Calculations on the elementary step CoCl2* → CoCl* + Cl* on CoAl(110) (Al/Co termination, Co precoverage 17.6 nm⁻²) (cell cross-section 0.91 nm^2) with harmonic transition-state theory on rev-vdW-DF2 (remark: this method missed its lab check on clean surfaces' barriers; it may split as it lands; the barrier may be too high, as the path starts above the reactants' lowest state) yield a log10 of the forward rate constant in s⁻¹ at 200 °C of 9.2, a log10 of the forward rate constant in s⁻¹ at 300 °C of 9.8 and a log10 of the forward rate constant in s⁻¹ at 400 °C of 10.2. Calculations on the reaction AlH(CH3)2* → Al(CH3)2* + H* on Al/Ni-terminated NiAl(110) precovered with 7.5 CH3 per nm² (0.94 nm² cell) with harmonic transition-state theory on rev-vdW-DF2 (remark: this method missed its lab check on clean surfaces' barriers; the layer rearranges into a lower form than its reference; an adsorbed state may be short-lived; the layer has a lower arrangement that the search missed; counts from the reactant's rearranged layer; the top may be too high, as its layer is in a higher form than the reactant's) yield a log10 of the forward rate constant in s⁻¹ at 200 °C of 10.7, a log10 of the forward rate constant in s⁻¹ at 300 °C of 11.1 and a log10 of the forward rate constant in s⁻¹ at 400 °C of 11.4. Calculations on cleavage of CO2* into CO* and O* on Ir(111) with 3.9 CO per nm² preadsorbed (cell cross-section 1.03 nm^2) with harmonic transition-state theory on optB88-vdW//rev-vdW-DF2 (remark: the same calculation in rev-vdW-DF2 missed its lab check on clean surfaces' barriers) yield a log10 of the forward rate constant in s⁻¹ at 200 °C of 2.5, a log10 of the forward rate constant in s⁻¹ at 300 °C of 3.9, a log10 of the forward rate constant in s⁻¹ at 400 °C of 5.0, a log10 of the reverse rate constant in s⁻¹ at 300 °C, per site at unit coverages of 1.5 and a log10 γ (reaction probability per gas-phase collision with the surface, no blocking by the layer, 300 °C) of -8.1. Calculations on CH3CH(CH3)OH* → CH3CH(CH2)OH* + H* on Mo(110) already carrying 10.7 × 10¹⁴ F adatoms/cm² (cell cross-section 1.12 nm^2) with harmonic transition-state theory on RPBE//rev-vdW-DF2 (remark: the layer has a lower arrangement that the search missed; the layer rearranges into a higher form than its reference, and a lower one may exist; may be too fast, as any rise to the separated fragments isn't counted) yield a log10 of the forward rate constant in s⁻¹ at 200 °C of -3.8, a log10 of the forward rate constant in s⁻¹ at 300 °C of -1.0 and a log10 of the forward rate constant in s⁻¹ at 400 °C of 0.9. Calculations on the reaction Al(C2H5)2Cl* → Al(C2H5)2* + Cl* on Al/Ru-terminated RuAl(110) with harmonic transition-state theory on rev-vdW-DF2 (remark: this method missed its lab check on barriers) yield a log10 of the forward rate constant in s⁻¹ at 200 °C of 10.3, a log10 of the forward rate constant in s⁻¹ at 300 °C of 10.8, a log10 of the forward rate constant in s⁻¹ at 400 °C of 11.2, a log10 of the reverse rate constant in s⁻¹ at 300 °C, per site at unit coverages of 11.2 and a reactive sticking coefficient at 300 °C (log10) of 0.0. With harmonic transition-state theory on RPBE//rev-vdW-DF2, we obtain for HCOOH* → CHOH* + O* on Rh(211) precovered with 9.4 CO/nm² (cell cross-section 1.07 nm^2) (remark: the barrier may be too high, as the path starts above the reactants' lowest state; the reactant is unbound in this method, so this means little) a log10 of the forward rate constant in s⁻¹ at 200 °C of -16.9, a log10 of the forward rate constant in s⁻¹ at 300 °C of -11.9 and a log10 of the forward rate constant in s⁻¹ at 400 °C of -8.4. Calculations on the reaction Co(CO)4* → Co(CO)3* + CO* on Si-terminated CoSi2(111) precovered with 8.1 H per nm² (1.12 nm² cell) with harmonic transition-state theory on rev-vdW-DF2 (remark: this method missed its lab check on clean surfaces' barriers; the layer has a lower arrangement that the search missed; may be too fast, as any rise to the separated fragments isn't counted) yield a log10 of the forward rate constant in s⁻¹ at 200 °C of 7.5, a log10 of the forward rate constant in s⁻¹ at 300 °C of 8.5, a log10 of the forward rate constant in s⁻¹ at 400 °C of 9.2 and a log10 γ (reaction probability per gas-phase collision with the surface, no blocking by the layer, 300 °C) of 0.0. With harmonic transition-state theory on rev-vdW-DF2, we obtain for the reaction Ru(Me-amd)2(CO)2* → Ru(Me-amd)(CO)2* + Me-amd* on Ru(10-15) precovered with 5.9 O per nm² (1.69 nm² cell, Me-amd: N,N'-dimethylacetamidinate) (remark: this method missed its lab check on clean surfaces' barriers; the layer rearranges into a higher form than its reference, and a lower one may exist; the search may have missed a lower arrangement of the layer; may be too fast, as any rise to the separated fragments isn't counted) a log10 of the forward rate constant in s⁻¹ at 200 °C of 12.3, a log10 of the forward rate constant in s⁻¹ at 300 °C of 12.3, a log10 of the forward rate constant in s⁻¹ at 400 °C of 12.4 and a log10 γ (reaction probability per gas-phase collision with the surface, no blocking by the layer, 300 °C) of 0.0. With harmonic transition-state theory on rev-vdW-DF2, we obtain for the reaction Mo(cyclo[CCHCHCHCHCH])* → Mo* + cyclo[CCHCHCHCHCH]* on Mo/Si-terminated tetragonal MoSi2(110) (remark: this method missed its lab check on barriers; DFT didn't follow the whole path) a log10 of the forward rate constant in s⁻¹ at 200 °C of -1.6, a log10 of the forward rate constant in s⁻¹ at 300 °C of 0.9, a log10 of the forward rate constant in s⁻¹ at 400 °C of 2.7 and a log10 of the reverse rate constant in s⁻¹ at 300 °C, per site at unit coverages of 11.8. Calculations on PFO* → PO* + F* on Co(0001) with harmonic transition-state theory on r²SCAN+rVV10//rev-vdW-DF2 (remark: the same calculation in rev-vdW-DF2 missed its lab check on barriers) yield a log10 of the forward rate constant in s⁻¹ at 200 °C of 4.8, a log10 of the forward rate constant in s⁻¹ at 300 °C of 6.3, a log10 of the forward rate constant in s⁻¹ at 400 °C of 7.4 and a log10 of the reverse rate constant in s⁻¹ at 300 °C, per site at unit coverages of 4.5. With harmonic transition-state theory on rev-vdW-DF2, we obtain for CH3CH(CH2)CH3 group transfer from adsorbed Al(CH3CH(CH2)CH3)F2 to the Al-terminated Ni2Al3(10-11) surface leaving adsorbed AlF2 (remark: this method missed its lab check on barriers) a log10 of the forward rate constant in s⁻¹ at 200 °C of 6.0, a log10 of the forward rate constant in s⁻¹ at 300 °C of 7.2, a log10 of the forward rate constant in s⁻¹ at 400 °C of 8.0, a log10 of the reverse rate constant in s⁻¹ at 300 °C, per site at unit coverages of 8.6 and a reactive sticking coefficient at 300 °C (log10) of 0.0. With harmonic transition-state theory on RPBE//rev-vdW-DF2, we obtain for the reaction AlClI* → AlI* + Cl* on Al/Cu-terminated θ-CuAl2(101) (remark: the surface itself rearranges) a log10 of the forward rate constant in s⁻¹ at 200 °C of 8.7, a log10 of the forward rate constant in s⁻¹ at 300 °C of 9.3, a log10 of the forward rate constant in s⁻¹ at 400 °C of 9.8 and a log10 of the reverse rate constant in s⁻¹ at 300 °C, per site at unit coverages of 8.4. Calculations on the dissociation step *CHCHCHCC → *C2H2 + *CHCC on the (100) facet of HfN terminated by both Hf and N with harmonic transition-state theory on RPBE//rev-vdW-DF2 yield a log10 of the forward rate constant in s⁻¹ at 200 °C of -0.7, a log10 of the forward rate constant in s⁻¹ at 300 °C of 1.6, a log10 of the forward rate constant in s⁻¹ at 400 °C of 3.3 and a log10 of the reverse rate constant in s⁻¹ at 300 °C, per site at unit coverages of 7.8. Calculations on the reaction Al(N(CH3)2)(dmap)* → Al(dmap)* + N(CH3)2* on Al/Cu-terminated η2-CuAl(001) (axes b < c < a) (dmap: 1-dimethylamino-2-propoxide) with harmonic transition-state theory on optB88-vdW//rev-vdW-DF2 (remark: the same calculation in rev-vdW-DF2 missed its lab check on barriers) yield a log10 of the forward rate constant in s⁻¹ at 200 °C of 1.6, a log10 of the forward rate constant in s⁻¹ at 300 °C of 3.8, a log10 of the forward rate constant in s⁻¹ at 400 °C of 5.3 and a log10 of the reverse rate constant in s⁻¹ at 300 °C, per site at unit coverages of 6.5. With harmonic transition-state theory on rev-vdW-DF2, we obtain for SiH3CH3* dissociation into SiH2CH3* and H* on Si-terminated Mo3Si(110) with 5.9 preadsorbed I atoms per nm² (cell cross-section 1.35 nm^2) (remark: this method missed its lab check on clean surfaces' barriers; the layer rearranges into a higher form than its reference, and a lower one may exist; getting through the layer probably has a higher barrier) a log10 of the forward rate constant in s⁻¹ at 200 °C of 6.7, a log10 of the forward rate constant in s⁻¹ at 300 °C of 7.3, a log10 of the forward rate constant in s⁻¹ at 400 °C of 7.7, a log10 of the reverse rate constant in s⁻¹ at 300 °C, per site at unit coverages of 11.2 and a log10 γ (reaction probability per gas-phase collision with the surface, no blocking by the layer, 300 °C) of -5.8. With harmonic transition-state theory on RPBE//rev-vdW-DF2, we obtain for the reaction TiCp2* + H* → Ti(Cp)* + CpH* on Si/Ti-terminated C54-TiSi2(131) (axes a < b < c) (remark: an adsorbate's ring lies on the surface, and has nearly left its metal; only an estimate, as no saddle converged) a log10 of the forward rate coefficient in s⁻¹ per surface site at 200 °C, for unit coverages of the reactants of -5.8, a log10 of the forward rate coefficient in s⁻¹ per surface site at 300 °C, for unit coverages of the reactants of -2.3 and a log10 of the forward rate coefficient in s⁻¹ per surface site at 400 °C, for unit coverages of the reactants of 0.1. Calculations on the dissociation of adsorbed Rh(CH2CHCH2)(CO)2 into adsorbed Rh(CH2CHCH)(CO)2 and adsorbed H on the Si-terminated (011) surface of MnP-type RhSi (b < a < c setting) precovered with 7.6 Cl per nm² (cell cross-section 1.58 nm^2) with harmonic transition-state theory on r²SCAN+rVV10//rev-vdW-DF2 (remark: the same calculation in rev-vdW-DF2 missed its lab check on clean surfaces' barriers; the layer rearranges into a higher form than its reference, and a lower one may exist; the barrier may be too low, as DFT didn't follow the whole path; may be too fast, as any rise to the separated fragments isn't counted) yield a log10 of the forward rate constant in s⁻¹ at 200 °C of 4.3, a log10 of the forward rate constant in s⁻¹ at 300 °C of 6.0, a log10 of the forward rate constant in s⁻¹ at 400 °C of 7.2 and a log10 γ (reaction probability per gas-phase collision with the surface, no blocking by the layer, 300 °C) of -2.5. With harmonic transition-state theory on r²SCAN+rVV10//rev-vdW-DF2, we obtain for the reaction Si2H6* → 2 SiH3* on Ni-terminated δ-Ni2Si(100) (axes b < a < c) precovered with 5.7 Cl per nm² (cell cross-section 1.05 nm^2) (remark: the same calculation in rev-vdW-DF2 missed its lab check on clean surfaces' barriers; the layer rearranges into a higher form than its reference, and a lower one may exist; it may split as it lands; a lower path, on which other bonds change too, may exist) a log10 of the forward rate constant in s⁻¹ at 200 °C of 2.9, a log10 of the forward rate constant in s⁻¹ at 300 °C of 4.5 and a log10 of the forward rate constant in s⁻¹ at 400 °C of 5.7. With harmonic transition-state theory on RPBE//rev-vdW-DF2, we obtain for the reaction Ir(C2H4)2(Cp)* → Ir(C2H4)2* + (Cp)* on Si-terminated IrSi(011) (axes b < a < c) (remark: the barrier may be far too high, as the path may not begin at the reactant's lowest pose; DFT didn't follow the whole path; the reactant is unbound in this method, so this means little) a log10 of the forward rate constant in s⁻¹ at 200 °C of 9.0, a log10 of the forward rate constant in s⁻¹ at 300 °C of 9.9 and a log10 of the forward rate constant in s⁻¹ at 400 °C of 10.6. With harmonic transition-state theory on optB88-vdW//rev-vdW-DF2, we obtain for the surface step Al(CH3)2(ads) → Al(CH3)(ads) + CH3(ads) on Al/Rh-terminated RhAl(110) with a preadsorbed C coverage of 8.9 nm⁻² (cell cross-section 1.01 nm^2) (remark: the same calculation in rev-vdW-DF2 missed its lab check on clean surfaces' barriers; the surface itself rearranges; the layer rearranges into a lower form than its reference; the layer has a lower arrangement that the search missed; counts from the reactant's rearranged layer; the top may be too high, as its layer is in a higher form than the reactant's; may include a further rebuilding of the surface; the layer is metastable; no saddle, and the path may rise further) a log10 of the forward rate constant in s⁻¹ at 200 °C of 10.5, a log10 of the forward rate constant in s⁻¹ at 300 °C of 11.1, a log10 of the forward rate constant in s⁻¹ at 400 °C of 11.5 and a log10 of the reverse rate constant in s⁻¹ at 300 °C, per site at unit coverages of 5.6. Calculations on the reaction WOF4* + Si* → WOF3* + SiF* on Si-terminated tetragonal WSi2(112) precovered with 12.9 O per nm² (1.24 nm² cell) with harmonic transition-state theory on rev-vdW-DF2 (remark: this method missed its lab check on clean surfaces' barriers; the surface itself rearranges; it may split as it lands; the layer rearranges into a higher form than its reference, and a lower one may exist; the barrier may be too high, as the path starts above the reactants' lowest state; may include a further rebuilding of the surface) yield a log10 of the forward rate coefficient in s⁻¹ per surface site at 200 °C, for unit coverages of the reactants of -15.4, a log10 of the forward rate coefficient in s⁻¹ per surface site at 300 °C, for unit coverages of the reactants of -10.4 and a log10 of the forward rate coefficient in s⁻¹ per surface site at 400 °C, for unit coverages of the reactants of -7.0. With harmonic transition-state theory on optB88-vdW//rev-vdW-DF2, we obtain for SiH2* → SiH* + H* on Pt(111) (remark: the same calculation in rev-vdW-DF2 missed its lab check on barriers; the saddle is mainly another motion than the bond's breaking) a log10 of the forward rate constant in s⁻¹ at 200 °C of 12.3, a log10 of the forward rate constant in s⁻¹ at 300 °C of 12.3, a log10 of the forward rate constant in s⁻¹ at 400 °C of 12.4 and a log10 of the reverse rate constant in s⁻¹ at 300 °C, per site at unit coverages of 5.8. With harmonic transition-state theory on r²SCAN+rVV10//rev-vdW-DF2, we obtain for HfBr4* → HfBr3* + Br* on Si-terminated HfSi(210) (b < c < a) (remark: the same calculation in rev-vdW-DF2 missed its lab check on barriers) a log10 of the forward rate constant in s⁻¹ at 200 °C of 7.9, a log10 of the forward rate constant in s⁻¹ at 300 °C of 8.7, a log10 of the forward rate constant in s⁻¹ at 400 °C of 9.3, a log10 of the reverse rate constant in s⁻¹ at 300 °C, per site at unit coverages of 7.5 and a reactive sticking coefficient at 300 °C (log10) of 0.0. Calculations on SiH3CH3* dissociation into SiH2CH3* and H* on Si-terminated NbSi2(10-12) with 6.5 preadsorbed Br atoms per nm² (cell cross-section 1.53 nm^2) with harmonic transition-state theory on r²SCAN+rVV10//rev-vdW-DF2 (remark: the same calculation in rev-vdW-DF2 missed its lab check on clean surfaces' barriers; the surface itself rearranges; an adsorbed state may be short-lived) yield a log10 of the forward rate constant in s⁻¹ at 200 °C of 3.6, a log10 of the forward rate constant in s⁻¹ at 300 °C of 4.9 and a log10 of the forward rate constant in s⁻¹ at 400 °C of 5.8. Calculations on the reaction cyclo[C(CH3)(NCH3)N(CH3)SiH2]* → SiH2C(CH3)(NCH3)2* on Ni/Si-terminated NiSi(010) (axes b < a < c) with harmonic transition-state theory on rev-vdW-DF2 (remark: this method missed its lab check on barriers; a bond is so stretched that an adsorbate may be little more than its pieces; the barrier may be far too high, as the path may not begin at the reactant's lowest pose; only an estimate, as no saddle converged) yield a log10 of the forward rate constant in s⁻¹ at 200 °C of 9.5, a log10 of the forward rate constant in s⁻¹ at 300 °C of 10.1 and a log10 of the forward rate constant in s⁻¹ at 400 °C of 10.6. Calculations on the reaction ZrCl4* + H* → ZrCl3* + HCl* on Al-terminated D023-ZrAl3(110) with harmonic transition-state theory on RPBE//rev-vdW-DF2 yield a log10 of the forward rate coefficient in s⁻¹ per surface site at 200 °C, for unit coverages of the reactants of -9.5, a log10 of the forward rate coefficient in s⁻¹ per surface site at 300 °C, for unit coverages of the reactants of -5.3, a log10 of the forward rate coefficient in s⁻¹ per surface site at 400 °C, for unit coverages of the reactants of -2.3 and a log10 of the reverse rate constant in s⁻¹ at 300 °C, per site at unit coverages of 10.1. Calculations on the step SiHCl3* → SiCl3* + H* on EtCp-precovered CoSi(100) (Co/Si termination, 1.9 EtCp nm⁻²) (cell cross-section 1.56 nm^2) with harmonic transition-state theory on RPBE//rev-vdW-DF2 (remark: it may split as it lands; may be too fast, as any rise to the separated fragments isn't counted; the reactant is unbound in this method, so this means little) yield a log10 of the forward rate constant in s⁻¹ at 200 °C of 5.0, a log10 of the forward rate constant in s⁻¹ at 300 °C of 6.3 and a log10 of the forward rate constant in s⁻¹ at 400 °C of 7.3. Calculations on the reaction Mo((CH3)3CN)(N(CH3)2)2* → Mo(N(CH3)2)2* + (CH3)3CN* on Si-terminated Mo5Si3(110) with harmonic transition-state theory on optB88-vdW//rev-vdW-DF2 (remark: the same calculation in rev-vdW-DF2 missed its lab check on barriers; no saddle was found on the path) yield a log10 of the forward rate constant in s⁻¹ at 200 °C of 9.1, a log10 of the forward rate constant in s⁻¹ at 300 °C of 10.0, a log10 of the forward rate constant in s⁻¹ at 400 °C of 10.5 and a log10 of the reverse rate constant in s⁻¹ at 300 °C, per site at unit coverages of 1.2. With harmonic transition-state theory on rev-vdW-DF2, we obtain for the reaction cyclo[CH(SiI2)CHCHCHCH]* → cyclo[CH(SiI)CHCHCHCH]* + I* on Sc/Si-terminated ScSi(010) (axes c < a < b) (remark: this method missed its lab check on barriers; only an estimate, as no saddle converged) a log10 of the forward rate constant in s⁻¹ at 200 °C of 11.4, a log10 of the forward rate constant in s⁻¹ at 300 °C of 11.7, a log10 of the forward rate constant in s⁻¹ at 400 °C of 12.0 and a log10 of the reverse rate constant in s⁻¹ at 300 °C, per site at unit coverages of 5.5. With harmonic transition-state theory on rev-vdW-DF2, we obtain for the reaction TiCp2(NH)* → TiCp2* + NH* on N/Ti-terminated TiN(100) (remark: this method missed its lab check on barriers) a log10 of the forward rate constant in s⁻¹ at 200 °C of -12.5, a log10 of the forward rate constant in s⁻¹ at 300 °C of -7.9, a log10 of the forward rate constant in s⁻¹ at 400 °C of -4.7 and a log10 of the reverse rate constant in s⁻¹ at 300 °C, per site at unit coverages of 10.5.